First-principles data

When MnPt5 in Cmmm, No. 65 (biaxial ε∥ = -1%, (010) plane) is calculated with r2SCAN, the electronic density of states near the Fermi level (within about 0.2 eV) is 0.753 states/eV per atom, the spin polarization P close to the Fermi level is 21.13 %, the largest local magnetic moment (spin contribution) is 4.156 μ_B, the total energy per atom referenced to zero strain is 2.903 meV per atom and the average in-plane stress (tensile positive) is -3.201 GPa.
We ran AM05 on Pb4SiGe3 in P3m1, No. 156 (biaxial ε∥ = -1.5%, (10-10) plane) and found that its electronic density of states near the Fermi level (within about 0.2 eV) is 0.154 states/eV per atom, its total energy per atom referenced to zero strain is 3.804 meV per atom and its average in-plane stress (tensile positive) is -1.289 GPa.
We ran optB88-vdW on LuO2 in P-1, No. 2 and found that its electronic density of states near the Fermi level (within about 0.2 eV) is 0.557 states/eV per atom.
We ran r2SCAN on Hg4SiGe3 in Pmm2, No. 25 and found that its electronic density of states near the Fermi level (within about 0.2 eV) is 0.478 states/eV per atom.
When NbWSSe3 in P3m1, No. 156 (biaxial ε∥ = +0.8%, (0001) plane) is calculated with HSE06+D3(BJ), the electronic density of states near the Fermi level (within about 0.2 eV) is 0.383 states/eV per atom, the total energy per atom referenced to zero strain is 1.734 meV per atom and the average in-plane stress (tensile positive) is 1.983 GPa.
When LuTi2Ga4 in I4/mmm, No. 139 is calculated with r2SCAN+D3(BJ)-ATM, the electronic density of states near the Fermi level (within about 0.2 eV) is 0.692 states/eV per atom.
We ran HSE06 on α-TiCr2 (under +3.38% shear between [001] and [110]) and found that its electronic density of states near the Fermi level (within about 0.2 eV) is 0.337 states/eV per atom, its total energy per atom referenced to zero strain is 4.428 meV per atom and its tangential stress is 3.290 GPa.
We ran mTASK on CSi3 in Pmn2_1, No. 31 and found that its electronic density of states near the Fermi level (within about 0.2 eV) is 0.068 states/eV per atom.
We ran OFR2 on Y3PdAg2 in P-3m1, No. 164 and found that its electronic density of states near the Fermi level (within about 0.2 eV) is 0.653 states/eV per atom.
We ran LDA on NbCo2Zn in Fm-3m, No. 225 (biaxial ε∥ = +1.2%, (001) plane) and found that its electronic density of states near the Fermi level (within about 0.2 eV) is 0.941 states/eV per atom, its Fermi velocity averaged over the Fermi surface is 2.185 10⁵ m/s and its largest local magnetic moment (spin contribution) is 0.000 μ_B.
When K2TiNbO6 in Fm-3m, No. 225 is calculated with rSCAN, the electronic density of states near the Fermi level (within about 0.2 eV) is 0.468 states/eV per atom.
We ran r2SCAN+SOC on Ti2ZrMo2 in R-3m and found that its electronic density of states near the Fermi level (within about 0.2 eV) is 1.149 states/eV per atom.
When dinickel silicide in Fm-3m, No. 225 is calculated with PBEsol, the electronic density of states near the Fermi level (within about 0.2 eV) is 0.681 states/eV per atom, the Fermi velocity averaged over the Fermi surface is 4.333 10⁵ m/s, the Drude ħω_p (rms average over x, y and z) is 6.402 eV and the orientation-averaged ρλ product is 6.685 10⁻¹⁶ Ω m². When Ni2Si (Pnma) is measured, the plasma energy is 2.4 eV (optical).
We ran r2SCAN+rVV10 on Sc2MnIr2Sn in P-3m1 and found that its electronic density of states near the Fermi level (within about 0.2 eV) is 0.348 states/eV per atom, its spin polarization P close to the Fermi level is 26.38 % and its largest local magnetic moment (spin contribution) is 4.095 μ_B.
When Ti3MoSi2 in Fmm2, No. 42 (uniaxial strain ∥ [010]: +2%) is calculated with MS-B86bl, the electronic density of states near the Fermi level (within about 0.2 eV) is 0.778 states/eV per atom, the total energy per atom referenced to zero strain is 5.258 meV per atom and the σ (uniaxial, tension positive) is 5.519 GPa.
When Dy2CN2O2 in P-3m1, No. 164 is calculated with MS0, the electronic density of states near the Fermi level (within about 0.2 eV) is 1.422 states/eV per atom, the spin polarization P close to the Fermi level is -100 % and the largest local magnetic moment (spin contribution) is 4.757 μ_B.